Q: What does DFT-r2SCAN give for Ta3MoZn8 (P3m1)?
A: The formation energy is -0.15 eV/atom.

Task: estimate the DFT-r2SCAN result for ordered Hf0.5Zr1.5Se3 (C2/m, No. 12).
Answer: wavelength (dip in reflectance) 520 nm and reflectance (dip in reflectance) 20 %